We ran PBEsol on Cu4ICl3 (P-43m) (remark: doubtful) and found that its ε(0) is 8.5.

When copper tantalum selenide (P-43m) is calculated with PBEsol, the ε(0) is 7.7.

We ran PBE on Be1 S2 Zn1 (P-4m2) and found that its ε(0) is 8.5.

When As2 B1 Ga1 (P-4m2) is calculated with PBEsol (remark: doubtful), the ε(0) is 14.5.

When ordered Sc0.5In0.5N (P3m1) is calculated with PBEsol, the ε(0) is 13.1.

We ran PBEsol on zinc-blende BP (F-43m) (-1.5% biaxial strain in the (001) plane) and found that its ε(0) is 9.5. As measured, unstrained BP (cubic, F-43m) has a static permittivity of 11 (298 K).

We ran PBEsol on antifluorite rubidium telluride and found that its ε(0) is 6.0.

When magnesium germanium nitride (R-3m) is calculated with PBEsol, the ε(0) is 21.9.

We ran PBEsol on half-Heusler NbFeBi (F-43m) and found that its ε(0) is 46.2.

When Al2InN3 (P-3m1) is calculated with PBEsol, the ε(0) is 25.5.

We ran PBEsol on ZnSiN2 (R-3m) and found that its ε(0) is 42.3.

We ran PBEsol on lithium molybdate (Fd-3m) and found that its ε(0) is 10.8. When Li2MoO4 (R-3) is measured, the static permittivity is 5.5 (ceramic, microwave frequency).